Calculated properties

formula, case, method, activation energy (E_a) relative to the adsorbed reactant state [eV]
the reaction CH2CH* → C2H2* + H* on Si-terminated tetragonal WSi2(112), -, RPBE//rev-vdW-DF2, 1.51
reaction Ru(Me-amd)(CO)2* → Ru(Me-amd)(CO)* + CO* on Ru(0001), "Me-amd: N,N'-dimethylacetamidinate", RPBE//rev-vdW-DF2, 0.31